First-principles data

Within DFT (PBEsol), a neutral interstitial H atom in tetragonal ordered W0.6Mo0.4 (space group I4/mmm) (25 atoms/cell) (remark: doubtful) is found to have a density of states within about 0.4 eV of the Fermi level of 0.552 states/eV per atom.